Calculated properties

| Compound | Symmetry | System | Theory | Remark | Result |
|---|---|---|---|---|---|
| OH-terminated α-cristobalite SiO<sub>2</sub>(101) with 4.9 single Si-OH groups per nm² | - | loss peak (mostly the O-H stretch of weakly hydrogen-bonded OH bonded to Si; the higher in wavenumber of 2 such) in the infrared difference spectrum (after less before, reacting groups only, field normal to the surface, 20 cm-1 line width) of the step O-H* + Si(nPr)Cl3 → O-SiCl3* + C3H8, 1.6 nm² cell | r2SCAN+rVV10 | not checked against measurements; the product may have lower forms | infrared intensity lost (per cell, as that of one line of the same height) 6.4 km/mol |
| RuF5* → RuF4* + F* on the Al-terminated RuAl(100) surface with 4.7 C2H5/nm² preadsorbed | - | supercell area of 1.07 nm² | rev-vdW-DF2 | this method missed its lab check on clean surfaces' barriers; the layer rearranges into a higher form than its reference, and a lower one may exist; it may split as it lands | activation barrier from the adsorbed reactant 0.85 eV |
| initially bare anatase TiO2(001), after adsorbing 10.9 HF per nm² | - | 1.28 nm² cell | r2SCAN+rVV10 | a rebuilt layer, which a real surface needn't reach; the starting surface has a lower form | mean Bader charge before the modification (surface Ti bonded to 1 F of the added atoms) 2.31 e; mean Bader charge after the modification (surface Ti bonded to 1 F of the added atoms) 2.38 e; mean length of the intact back bonds to O before the modification (surface Ti bonded to 1 F of the added atoms) 1.945 Å; mean length of the intact back bonds to O after the modification (surface Ti bonded to 1 F of the added atoms) 1.920 Å |
| Ta<sub>4</sub>N<sub>3</sub> | I4/mmm | Pt<sub>Ta</sub> center, vacancy-ordered rock-salt structure, the lowest of the inequivalent sites | DFT (r2SCAN) | - | Bader charge of Pt -0.77 e; magnetic moment of Pt 0 μB; relaxation volume 4.5 Å³; shortest Pt-N distance 2.51 Å; shortest Pt-Ta distance 2.60 Å |
| indium gallium oxide (amorphous, 1 In per 5 Ga) | - | O atom (bonded to 3 Ga; 3.29 Å from the defect) at an O vacancy holding two H (charge +2; as one H on metal and a hydroxyl; the missing O was bonded to 3 Ga; nearest metals Ga at 1.9 Å, Ga at 1.9 Å, Ga at 3.1 Å, Ga at 3.8 Å and Ga at 3.9 Å) | DFT (r2SCAN) | not checked against measurements; a learned potential made the glass; without the cell's charged background, about 0.2 eV higher per unit of positive charge; with the core hole its sign may differ | initial-state O 1s binding-energy shift (relative to its element's mean in the defect-free film) 0.53 eV; initial-state O 1s binding-energy shift (relative to the same atom without the defect) 0.38 eV |
| ordered Ga<sub>0.5</sub>Al<sub>0.5</sub>Sb | P-4m2 | Sr<sub>Al</sub> center, an ordered alloy | r2SCAN+rVV10 | - | distance from the Sr atom to its nearest neighbour, Sb (charge 0) 3.05 Å; displacement of the Sr atom from the lattice site (charge 0) 0.99 Å; distance from the Sr atom to its nearest neighbour, Sb (charge -1) 3.10 Å; displacement of the Sr atom from the lattice site (charge -1) 1.03 Å |
| hydrogen-free a-SiOC containing 9 at.% carbon (Si<sub>42</sub>C<sub>10</sub>O<sub>64</sub> cell) | - | reaction Si-O + H2S → Si-SH + H-O of one molecule with one Si-O bond, at one 1.66 Å bond picked as typical, with the attacked Si bonded to 3 O and 1 C, and the leaving O to 2 Si at an angle of 129° to the bond | r2SCAN+rVV10 | barely checked against measurements; the glass is a bond-switching model; probably about 0.2 eV too low, to judge by coupled cluster on molecules; a higher saddle may lie on the way | transition-state energy (relative to the free gas and the empty glass) 2.37 eV; activation barrier (from the molecule's lowest state beside the bond) 2.82 eV |
| Ni<sub>54</sub>Al<sub>36</sub>C<sub>10</sub> with an amorphous structure | - | melt-quenched | DFT (PBEsol) | some light atoms bonded to each other; not fully relaxed; a learned potential made the glass | density of states at the Fermi level 0.41 states/(eV atom) |
| monoclinic HfO<sub>2</sub> | - | W<sub>Hf</sub>–Si<sub>Hf</sub>, net spin 2 μB at charge 0 and 1 μB at charge -1, in a metastable form at charge -1 | hybrid DFT (HSE06) | - | transition level above valence band (0/-1) 5.07 eV; transition level below conduction band (0/-1) 0.65 eV |
| GaN(10-10) with 8.1 × 10¹⁴ HF cm⁻² adsorbed, terminated by one F on each top Ga and one H on each top N | - | 0.99 nm² cell | RPBE//r2SCAN+rVV10 | a rebuilt layer, which a real surface needn't reach | shift of the vacuum level from the unmodified surface (against the potential deep in the slab) 0.51 eV |
| BP | F-43m | in tension along [110], other stresses relaxed | DFT (r2SCAN) | - | transverse strain (perpendicular to the load and to [001], at 15% tensile strain) -0.1 %; transverse strain (perpendicular to the load and to [001], at 17.5% tensile strain) -0.2 %; transverse strain (perpendicular to the load and to [001], at 20% tensile strain) -0.1 % |
| gallium zinc oxide (amorphous, 2 Ga per 1 Zn) | - | O atom (bonded to 3 Ga; 3.41 Å from the defect) at interstitial H (charge -1; as a hydroxyl; nearest metals Ga at 2.4 Å, Ga at 2.4 Å, Ga at 2.7 Å, Zn at 2.8 Å and Ga at 3.1 Å) | HSE06 on r2SCAN geometries | such values missed their lab check; a learned potential made the glass; metals trap two of the electrons; includes a lasting rearrangement of the glass | quadrupole coupling C_Q of ¹⁷O 6.17 MHz |
| zinc-blende InP | F-43m | interstitial Na, charge +1, no free-carrier scattering, 1e20 defects/cm³ | HSE06 (partly with r2SCAN force constants) + T-matrix and Boltzmann transport | the same calculation in r2SCAN missed its lab check on dopants that give free carriers; the defect's scattering is probably a little low | mean phonon-defect scattering rate (0.5 THz) 0.016 ns⁻¹; mean phonon-defect scattering rate (1 THz) 0.49 ns⁻¹; mean phonon-defect scattering rate (1.5 THz) 5.6 ns⁻¹; mean phonon-defect scattering rate (2 THz) 40 ns⁻¹; mean phonon-defect scattering rate (3 THz) 100 ns⁻¹ |
| encounter complex in the gas-phase protolytic reaction of Zr(NH<sub>2</sub>)<sub>2</sub>F<sub>2</sub> with NH<sub>3</sub> yielding Zr(NH<sub>2</sub>)<sub>3</sub>F and HF | - | singlet | PW6B95-D3(BJ)//ωB97X-D3(BJ) | not checked against measurements | enthalpy at 298 K relative to the separated reactants -67.6 kJ/mol |
| BN | F-43m | Ti on B's site, net spin 1 μB at charge 0 and 2 μB at charge -1 | DD-r2SCAN | such values missed their lab check | emission width at 0 K (hole capture at charge -1) 0.60 eV |
| (0001)-oriented hexagonal La<sub>2</sub>O<sub>3</sub> with a hydroxylated surface carrying 10.0 OH sites per nm² | - | Al atom (in C2H6Al; bonded to 2 C, and to 2 O of the surface) of the adsorbed product of the step O-H* + AlMe3 → O-AlMe2* + CH4, coverage 0.83 per nm² | HSE06 ΔSCF on r2SCAN+rVV10 geometries | its lab check passed, but had no case like this; one of several forms of this termination; the surface is metastable, as it has a lower form; its calibration, in a metal, may not carry over; the product may have lower forms; a little less sure, as it converged slowly | core-level Al 2p3/2 binding energy (from the vacuum level of the adsorbate-free surface, calibrated to one measured line) 76.18 eV |
| decomposition of surface-bound Ir(CH<sub>2</sub>CHCH<sub>2</sub>)(CO)<sub>3</sub> to surface-bound Ir(CH<sub>2</sub>CCH<sub>2</sub>)(CO)<sub>3</sub> and H on Ir(111) with 7.4 coadsorbed O atoms per nm² | - | 1.61 nm² cell | harmonic transition-state theory on RPBE//rev-vdW-DF2 | the barrier may be far too high, as the path may not begin at the reactant's lowest pose; may be too fast, as any rise to the separated fragments isn't counted | log10 of the reaction probability per collision from the gas (300 °C, if the layer doesn't block it) -13.9 |
| polar orthorhombic (Pca21) HfO2 with Ca on 6.25% of the cation sites and compensating vacancies on 3.12% of the O sites | - | (001) film at -2% biaxial strain, one quasi-random Hf30Ca2O62 cell, uniform polarization reversal with the polar and spacer layers swapping roles | r2SCAN+rVV10 | not checked against measurements | switching barrier 77.5 meV per formula unit; energy of the reversed state relative to the start, with the dopants left in place 55.3 meV per formula unit; spontaneous polarization (half the charge switched along c) 51.9 μC/cm² |
| Ge(110) surface with each topmost Ge atom bonded to one H atom | - | etch step Br2(g) → Br (on a further Ge) + Br (on the site's own Ge), with the surface's Ge-Ge and Ge-Ge parted, and Ge-H formed (the first reaction of Br2 near the Ge-Ge chain bond of (*Ge)(*GeH)2GeH), 1.36 nm² cell | r2SCAN+rVV10 | - | Br-Br distance at the transition state (a bond that the reaction breaks) 2.57 Å; lower bound on the transition state's imaginary frequency 312 cm-1 |
| CuAl<sub>2</sub>(001) (θ phase, Al termination) with Pd on one top-plane Al site | - | Pd relaxes off the site | rev-vdW-DF2 | - | height of Pd above the clean surface's top atoms -0.38 Å; displacement of Pd from the lattice site 0.86 Å; distance from Pd to the nearest Al 2.49 Å; distance from Pd to the nearest Cu 2.71 Å; Bader charge of Pd -1.65 e; largest displacement of a host atom 0.61 Å |
| non-crystalline In–Ga–Zn oxide with [In]:[Ga]:[Zn] = 1:3:2 | - | O atom (bonded to 1 In and 3 Zn; 3.20 Å from the defect) at an O vacancy with one H 3.9 Å away (charge -1; as H on metal; the missing O was bonded to 1 Ga and 3 Zn; the metals nearest to the vacant site are Ga at 1.6 Å, Zn at 1.6 Å, Ga at 2.0 Å, Ga at 3.2 Å and Ga at 3.3 Å) | DFT (r2SCAN) | such values missed their lab check; a learned potential made the glass; it may ionize in a larger cell; metals trap two of the electrons, and in HSE06 such forms are almost never as stable as charge +1 | quadrupole coupling C_Q of ¹⁷O -1.85 MHz; field-gradient asymmetry η 0.50 |
| ordered PbZr<sub>0.5</sub>Ti<sub>0.5</sub>O<sub>3</sub> | R3m | Pt<sub>i</sub> center, with the pure elements as reservoirs | rev-vdW-DF2 with HSE06 band edges | a lower state may be missing; not checked against measurements | formation energy with Fermi level in mid gap 2.81 eV; most stable charge with Fermi level in mid gap 2 e |
| Nb<sub>2</sub>N | P-31m | Ti<sub>i</sub> center | PBEsol on r2SCAN geometries | not checked against measurements | solution energy (against bulk Ti) 5.96 eV |
| 2H-MoTe<sub>2</sub> | - | Ti<sub>i</sub> center | DD-RSH-CAM | - | distance from the Ti atom to its nearest neighbour, Te (charge +2) 2.80 Å; distance from the Ti atom to its nearest neighbour, Mo (charge 0) 2.42 Å; distance from the Ti atom to its nearest neighbour, Mo (charge -1) 2.60 Å; distance from the Ti atom to its nearest neighbour, Mo (charge -2) 2.64 Å |
| Ir_Si in TaSi<sub>2</sub>(10-12) (Si termination, depth 1.9 Å) | - | - | RPBE on rescaled rev-vdW-DF2 geometries | the same calculation in rev-vdW-DF2 missed its lab check on pure metals | substitution energy (Ir taken from solid Ir, Si returned to solid Si) 0.63 eV; segregation energy (from the like site 4.2 Å deep, negative if this site is favored) -0.52 eV |
| adsorbed iron cluster of 2 atoms on clean RuO<sub>2</sub>(110) | - | unreacted with the surface | r2SCAN+rVV10 | this method missed its lab check; the slab's magnetism may be an artefact | energy of the heaped or upright form less the flat-lying form 2.59 eV |
| O vacancy near the amorphous La<sub>2</sub>O<sub>3</sub>/amorphous SiO<sub>2</sub> interface | - | 2.2 Å into the amorphous La2O3 from interface 2, at a site bonded to 4 La | HISS | one site in one model; a nearby site is lower; a lower state of another sort isn't counted; not converged with the cell's size; a lower structure may be missing; the same calculation in HSE06 missed its lab check | effective correlation energy U (charge +1) 0.15 eV |
| reaction W(CH<sub>3</sub>)<sub>6</sub>(g) + Si<sub>2</sub>H<sub>6</sub>(g) → W(SiH<sub>3</sub>)(CH<sub>3</sub>)<sub>5</sub>(g) + SiH<sub>3</sub>CH<sub>3</sub>(g) | - | - | ωB97M-V//ωB97X-D3(BJ) | - | Eckart tunneling factor at the highest transition state (100 °C) 1; Eckart tunneling factor at the highest transition state (200 °C) 1; Eckart tunneling factor at the highest transition state (300 °C) 1; Eckart tunneling factor at the highest transition state (400 °C) 1 |
| gaseous CaCl2 | - | name: calcium dichloride | G0W0@ωB97X-D3(BJ)//ωB97X-D3(BJ) | not checked against measurements | binding energy of occupied level 2 (counted from the highest, with levels of like energy grouped) 11.4 eV; binding energy of occupied level 3 (counted from the highest, with levels of like energy grouped) 12.3 eV; binding energy of occupied level 4 (counted from the highest, with levels of like energy grouped) 23.4 eV |
| ordered ZnSe<sub>0.25</sub>S<sub>0.75</sub> | P-43m | Fe<sub>i</sub> center, an ordered alloy | hybrid DFT (HSE06) | a lower state may be missing; this method missed its lab check on levels | zero phonon line (electron capture at charge +2) 1.70 eV; relaxation energy (electron capture at charge +2) 0.37 eV; mean phonon energy (electron capture at charge +2) 31 meV; lower bound on the Huang Rhys factor (electron capture at charge +2) 11.8; classical barrier to nonradiative capture (electron capture at charge +2) 1.20 eV; emission peak if radiative (electron capture at charge +2) 1.33 eV |
| parallel GaSe bilayer in AbbA AbbA stacking | - | at +2% biaxial strain, sites lettered from the bottom, anions in capitals | r2SCAN+rVV10 | not checked against measurements | energy relative to AbbA BccB stacking 73.01 meV per unit cell; interlayer spacing between the facing atomic planes 3.977 Å |
| amorphous SiOCN with 11% H (modelled as Si40O40N18C10H14) | - | reaction Si-C + HBr → Si-Br + H-C of one molecule with one Si-C bond, at one 2.03 Å bond picked for a low transition state, with the attacked Si bonded to 1 O, 1 N and 2 C, and the leaving C to 4 Si at angles of 99°, 115° and 116° to the bond | r2SCAN+rVV10 | the glass is a bond-switching model; the highest of 2 saddles | zero-point correction to the transition-state energy (relative to the free gas and the empty glass) -0.02 eV |